Computed values

compound; symmetry; theory; DOS within ~0.2 eV of EF [states/eV per atom]; average band velocity magnitude at EF [10⁵ m/s]
BaPtAs; P-6m2; rSCAN; 0.626; 4.646